DFT results

crystal & symmetry & system & theory & remark & result & experimental value \\
\hline
trigonal WTiS$_{2}$Se$_{2}$ & P3m1 & - & r2SCAN+rVV10 & - & density of states within about 0.2 eV of the Fermi energy 0.297 states/eV per atom & - \\
orthorhombic CaCuO$_{2}$ & Pmmn & - & optB88-vdW & doubtful: it relaxed to a cell whose proportions differ from the given one's by over 8% & density of states within about 0.2 eV of the Fermi energy 1.254 states/eV per atom; largest local magnetic moment (spin contribution) 0.004 μB & CaCuO2 (P4/mmm): ordered moment = 0.51 μB (for Cu) \\
Zr3Ir & Pm-3n & on the lattice of Nb3Ir & r2SCAN meta-GGA & - & average distance from each atom to its closest neighbor 2.649 Å; average distance from the Zr site to its 14 nearest neighbors 2.991 Å & - \\
orthorhombic PdCuAuIn & Pmmm & - & SCAN+rVV10 & - & density of states within about 0.2 eV of the Fermi energy 0.369 states/eV per atom; average band velocity magnitude at E$_{F}$ 7.689 10⁵ m/s & - \\